one-shot HSE06 on r²SCAN+rVV10 orbitals and geometries gives a free-standing α-PbO2-type (Pbcn) TiO2(110) slab with 4 cation layers (Miller indices referred to a 4.5 × 5.5 × 4.9 Å cell, 3 H2O adsorbed per 35 Å² surface cell on each side) (remark: not checked against measurements; some molecules are loosely bound and turn easily; sensitive to the arrangement of H; the k-mesh can miss a band edge) an E_vac − E_VBM at the surface with the higher E_vac of 8.04 eV and an ionisation energy I measured to the lower of the slab's two vacuum levels of 7.63 eV. LAK on r²SCAN geometries gives an O atom (bonded to 1 In and 2 Zn; 3.73 Å from the defect) at interstitial H (charge -1; as a hydroxyl; nearest metals Zn at 2.5 Å, In at 2.5 Å, Zn at 2.5 Å, Zn at 2.6 Å and In at 2.7 Å) in amorphous 2:1:3 indium-gallium-zinc oxide (remark: such values missed their lab check; a learned potential made the glass; it may ionize in a larger cell; metals trap two of the electrons, and in HSE06 such forms are almost never as stable as charge +1) a ¹⁷O quadrupole coupling constant (C_Q) of 3.91 MHz. PBEsol on HSE06 geometries predicts that a complex of a C atom occupying an O lattice site and a Mg atom occupying a Hf lattice site in ferroelectric orthorhombic hafnium dioxide (charge +1, spin 1/2, on the O site with 3 Hf at a mean 2.10 Å, about C1 symmetry, nucleus: Mg with 6 O at 1.96 to 2.34 Å and 1 C at 2.22 Å, part of the defect, 2.22 Å from the atom with the most spin) (remark: the electron may be partly the host's own; the sign means little, as η is near 1) has a ²⁵Mg nuclear quadrupole coupling constant of -8.05 MHz. rev-vdW-DF2 gives the reaction Al(C2H5)2(Cp)* → Al(C2H5)2* + (Cp)* on Al/Cu-terminated θ-CuAl2(101) (remark: this method missed its lab check) an energy barrier for the surface reaction from the adsorbed initial state of 0.35 eV and an energy of the activated complex relative to the reactant in the gas phase of -1.00 eV. PBEsol on rescaled r²SCAN geometries gives the Ti_Ru-O_i pair in Ru (ruthenium metal) in P6_3/mmc (96-site cell, 1.83 Å separation, no common host neighbours, O with 3 Ru neighbours) (remark: not checked against measurements) an Eb (positive if bound) of 1.050 eV. r²SCAN+rVV10 gives acetic acid adsorbed on GaN(10-10), with one OH on each top Ga and one H on each top N (coverage 1.01 per nm², intact) a deformation energy of the surface of 0.25 eV, a molecular deformation energy on adsorption of 0.14 eV, an adsorbate-slab interaction energy, excluding deformation energies of -1.39 eV and a nonlocal dispersion component of E_ads of -0.25 eV. r²SCAN+rVV10//rev-vdW-DF2 predicts that the Si2H6* → 2SiH3* step on Si-terminated TaSi2(10-12) + 6.5 I/nm² (1.53 nm² surface supercell) (remark: the same calculation in rev-vdW-DF2 missed its lab check on clean surfaces' barriers; the surface itself rearranges; the layer rearranges into a higher form than its reference, and a lower one may exist; an adsorbed state may be short-lived; the search may have missed a lower arrangement of the layer; no saddle, and the path may rise further) has a maximum energy along the proposed path relative to the separately adsorbed products of 0.28 eV. transition-state theory on RPBE//r²SCAN+rVV10 gives the reaction O-AlMe2* + H2O → O-AlMe(OH)* + CH4 (co-reactant's ligand exchange; following O-H* + AlMe3 → O-AlMe2* + CH4; the grafted Al is bonded to one O and one OH of the surface) on hydroxylated hexagonal-phase La2O3 (0001) (OH coverage = 10.0 nm⁻²) (surface cell area 1.20 nm²) (remark: r2SCAN+rVV10 missed its lab check on barriers; a higher saddle may lie on the way; the barrier may be largely the molecule's release from another site) a log10 of the rate coefficient in s⁻¹ for crossing the barrier out of the adsorbed state at 400 °C of 4.6. r²SCAN-D4//ωB97X-D3(BJ) gives the gas-phase ion-pair formation e⁻ + Ti(OMe)4(NHMe2) → Ti(OMe)3(NHMe2)⁺ + OCH3⁻ + e⁻ (remark: not checked against measurements) a thermodynamic threshold energy at 0 K of 7.11 eV. optB88-vdW//rev-vdW-DF2 gives Cl elimination from adsorbed SiHCl3 to adsorbed SiHCl2 on Si-terminated IrSi(011) (lattice axes b < a < c) carrying 7.6 preadsorbed Si/nm² (1.57 nm² surface supercell) (remark: the same calculation in rev-vdW-DF2 missed its lab check on clean surfaces' barriers; the clean surface's value is doubtful; the saddle is mainly another motion than the bond's breaking) a change in transition-state energy from the clean surface, with both energies relative to the gas of 0.25 eV. HISS predicts that a C dangling bond (backed by three Si, a C adatom over a second-layer C) with added NH2 near the interface of SiO2 on the polar faces of 4H-SiC (depth 0.4 Å from interface 1 into amorphous SiO2, 4H-SiC Si face (0001)) (remark: one site in one model; a lower structure may be missing; the passivant also bonds to other atoms; the defect moves or rebonds away from this site; the same calculation in HSE06 missed its lab check) has a (+2/+1) charge transition level above the VBM of 4H-SiC of 1.36 eV. HSE06 on r²SCAN geometries predicts that an O atom (bonded to 3 In; 2.72 Å from the defect) at interstitial H (charge +1; as a hydroxyl; nearest metals Ga at 2.4 Å, In at 2.6 Å, Ga at 2.7 Å, In at 2.7 Å and Ga at 2.8 Å) in amorphous oxide of In and Ga in the atomic ratio 2:1 (remark: such values missed their lab check; a learned potential made the glass) has a ¹⁷O quadrupole coupling constant (C_Q) of 2.62 MHz. RPBE ΔSCF on r²SCAN+rVV10 geometries predicts that an O atom (bonded to 3 Ir of the surface; one of 2 alike) of the adsorbed product of the step O2 → O* + O* (O2 dissociates at its O-O bond) on bare Ir(111) (coverage 0.98 per nm²) (remark: the product may have lower forms) has an EB(O 1s) (EF = 0, calibrated to one experimental line) of 530.24 eV. DFT-HSE06 gives substitutional Si on an Hf site near the amorphous HfO2/amorphous SiO2 interface (distance to interface 2 = 0.3 Å, in a-HfO2, O coordination number 7) (remark: one site in one model; this method missed its lab check) an A_iso(17O) of the atom with the highest spin population, q = +1 of -41.4 MHz. DD-PBE0 on HSE06 geometries gives an Au atom occupying a Hf lattice site in HfZrO4 (hafnium zirconate) in Pc (polar orthorhombic phase, Hf and Zr in alternate (001) planes, charge 0, spin 1/2, about C1 symmetry, nucleus: Au with 5 O at 2.00 to 2.20 Å, part of the defect, 2.2 Å from the atom with the most spin) a ∫(ρ↑ − ρ↓) dV over the atom's Voronoi cell of 0.338 electrons. LAK on r²SCAN geometries predicts that an In atom (bonded to 6 O at 2.06 to 2.39 Å) in amorphous 4:1:1 indium-gallium-zinc oxide (defect-free, melt-quenched sample 7) (remark: such values missed their lab check, which had only other elements; a learned potential made the glass; the sign means little, as η is near 1) has a C_Q (e²qQ/h) of ¹¹⁵In of 137 MHz.